Calculated properties

DFT-r2SCAN gives Mg3HgSe4 in Cmmm (same cell size and shape as Mg3HgS4) (remark: doubtful: the gap is so narrow that the bands may be crossed or inverted) a theoretical smallest direct gap of 0.071 eV.

MACE-MPA-0 (machine-learned potential) gives CdPb2HgS3Se in Pm a lowest optical phonon at the zone centre (negative if imaginary) of 14.54 cm⁻¹.